When V4MnMo3 (Im-3m) is calculated with optB88-vdW, the near-Fermi-level density of states (DOS, window half-width ≈ 0.4 eV) is 0.712 states/eV per atom. When In4AlPAs4 (Imm2) is calculated with r2SCAN, the calculated Eg (direct) is 0.585 eV. When InGa4AlAs6 (Pmm2) is calculated with vdW-DF (remark: doubtful: it includes the strain energy of another functional's geometry), the E_form is -0.34 eV atom⁻¹. We ran rev-vdW-DF2 on SrZn2Sb2 (P-3m1) and found that its near-Fermi-level density of states (DOS, window half-width ≈ 0.2 eV) is 0.045 states/eV per atom.